DFT results

Formula	Symmetry	System	Functional	Remark	Result
Au₄Ag	#87	-	r²SCAN	-	electronic density of states near the Fermi level (within about 0.4 eV) 0.259 states/eV per atom
Y6Rh5Cu	Cmmm	-	r²SCAN	-	electronic density of states near the Fermi level (within about 0.4 eV) 0.510 states/eV per atom
TaIrSi	#62	Al at the Si position, 1 in 8	HISS	-	electronic density of states near the Fermi level (within about 0.4 eV) 0.216 states/eV per atom
ZrNi₂Si₂	#139	-	vdW-DF2	-	electronic density of states near the Fermi level (within about 0.4 eV) 0.596 states/eV per atom
ordered ScAs₀.₅Sb₀.₅	#194	-	r²SCAN	doubtful	electronic density of states near the Fermi level (within about 0.4 eV) 0.198 states/eV per atom
TiNi2Al	P63/mmc	neutral Ti vacancy, 32-atom cell	LDA	-	electronic density of states near the Fermi level (within about 0.4 eV) 0.742 states/eV per atom
Mg₂HfPd₉	#123	neutral vacancy on the Pd sublattice (site 2 of 4), 48-atom cell	HSE06	-	electronic density of states near the Fermi level (within about 0.4 eV) 0.515 states/eV per atom
MoSi2-type Au2Al	I4/mmm	Pt substituting for Al, 1 in 9	v2-sregTM	-	electronic density of states near the Fermi level (within about 0.4 eV) 0.278 states/eV per atom
RuNiSi	P3m1	-	r²SCAN	-	electronic density of states near the Fermi level (within about 0.4 eV) 0.563 states/eV per atom
CaScSe₂	#123	Na at the Ca position, 1 in 8	HSE06	-	electronic density of states near the Fermi level (within about 0.4 eV) 0.321 states/eV per atom
MgHf₂C	#166	Si at the C position, 1 in 13	PBEsol	-	electronic density of states near the Fermi level (within about 0.4 eV) 0.475 states/eV per atom
Ni₃In₂Bi	#187	neutral Bi on the Ni site, 36-atom cell	r²SCAN	-	electronic density of states near the Fermi level (within about 0.4 eV) 0.495 states/eV per atom
fluorite-type CoSi₂	-	Nb at the Si position, 1 in 16	HSE06	-	electronic density of states near the Fermi level (within about 0.4 eV) 0.297 states/eV per atom
Ir₃Co₄	#160	-	optB88-vdW	-	electronic density of states near the Fermi level (within about 0.4 eV) 1.290 states/eV per atom; near-EF spin polarization -25.18 %; largest atomic spin magnetic moment 1.671 Bohr magnetons
Ta₂WAlC₂	#156	neutral vacancy on the W sublattice (6-fold site), 48-atom cell	HSE06	-	electronic density of states near the Fermi level (within about 0.4 eV) 0.196 states/eV per atom
BaTiBi₃	#194	Ca at the Ba position, 1 in 6	r²SCAN	-	electronic density of states near the Fermi level (within about 0.4 eV) 0.591 states/eV per atom
Ti₃VGe₄Si₄	#5	neutral Si on the Ge site (next to 3 Ge, 2 Si, 2 Ti and 3 V), 36-atom cell	PBEsol	-	electronic density of states near the Fermi level (within about 0.4 eV) 0.345 states/eV per atom
Sc₄ZnN₃	#194	Fe at the Zn position, 25% Fe	r2SCAN+rVV10	-	electronic density of states near the Fermi level (within about 0.4 eV) 0.349 states/eV per atom; largest atomic spin magnetic moment 2.996 Bohr magnetons
Fe₂CoPt₂Ni₃	#99	neutral Ni on the Pt site, 32-atom cell	r2SCAN+rVV10	-	electronic density of states near the Fermi level (within about 0.4 eV) 0.631 states/eV per atom; near-EF spin polarization -51.29 %; total magnetic moment per cell 44.86 Bohr magnetons; largest atomic spin magnetic moment 3.312 Bohr magnetons
HfTaAl₄	#216	Ti at the Hf position, 1 in 4	r²SCAN	-	electronic density of states near the Fermi level (within about 0.4 eV) 0.452 states/eV per atom
Ni₃In	#194	Sn at the Ni position, 1 in 18	r²SCAN	-	electronic density of states near the Fermi level (within about 0.4 eV) 0.913 states/eV per atom; largest atomic spin magnetic moment 0.000 Bohr magnetons
Sr₂Pd₃InSn₄	#115	neutral vacancy on the Sn sublattice (site 3 of 3), 30-atom cell	r²SCAN	-	electronic density of states near the Fermi level (within about 0.4 eV) 0.457 states/eV per atom
HfMo3Se2Te6	P3m1	Bi substituting for Te (site 5 of 6), 1 in 24	r2SCAN+rVV10	-	electronic density of states near the Fermi level (within about 0.4 eV) 0.296 states/eV per atom
DyCu4In	F-43m	Cd substituting for In, 1 in 4	HSEsol	-	electronic density of states near the Fermi level (within about 0.4 eV) 0.242 states/eV per atom; near-EF spin polarization -5.78 %; total magnetic moment per cell 20.26 Bohr magnetons; largest atomic spin magnetic moment 5.041 Bohr magnetons
Sc₂HfN₂	#166	-	optB88-vdW	-	electronic density of states near the Fermi level (within about 0.4 eV) 0.580 states/eV per atom
Si₄C₃Ge	#6	-	PBEsol	-	electronic density of states near the Fermi level (within about 0.4 eV) 0.133 states/eV per atom
WTi₃O₈	#5	-	r2SCAN+D3(BJ)-ATM	-	electronic density of states near the Fermi level (within about 0.4 eV) 0.417 states/eV per atom; near-EF spin polarization 64.75 %; largest atomic spin magnetic moment 0.362 Bohr magnetons
Sc₂FeSiSn	#12	neutral Fe on the Si site, 30-atom cell	r²SCAN	doubtful	electronic density of states near the Fermi level (within about 0.4 eV) 0.614 states/eV per atom; near-EF spin polarization -19.16 %; total magnetic moment per cell 6.675 Bohr magnetons; largest atomic spin magnetic moment 2.268 Bohr magnetons
BaPd₂InAl	#67	-	r²SCAN	-	electronic density of states near the Fermi level (within about 0.4 eV) 0.506 states/eV per atom
Nb₃TiC₂Ge₂	#156	neutral C self-interstitial, 32-atom cell	PBEsol	-	electronic density of states near the Fermi level (within about 0.4 eV) 0.429 states/eV per atom
palladosilicide (Pd₂Si)	-	Mn at the Si position (site 1 of 2), 16.7% Mn	r²SCAN	-	electronic density of states near the Fermi level (within about 0.4 eV) 0.305 states/eV per atom; near-EF spin polarization 3.85 %; total magnetic moment per cell 4.781 Bohr magnetons; largest atomic spin magnetic moment 4.253 Bohr magnetons
B2 W₀.₅Mo₀.₅	-	Ta at the W position, 1 in 16	PBEsol	-	electronic density of states near the Fermi level (within about 0.4 eV) 0.528 states/eV per atom